* α-cristobalite SiO₂(101) slab bearing 4.9 single silanols (≡Si-OH) per square nanometer of surface, band of the antisymmetric C-H stretch of CH3 bonded to C (the higher in wavenumber of 2 such; one mode per cell) at the reacting site after the step O-MoCl4* + BEt3 → O-MoEtCl3* + BEt2Cl (earlier: MoCl5 binds at O-H and loses Cl as HCl), lateral cell size 1.6 nm²: rev-vdW-DF2 (remark: such values missed their lab check in r2SCAN+rVV10; the product may have lower forms) ω_harm 3010 1/cm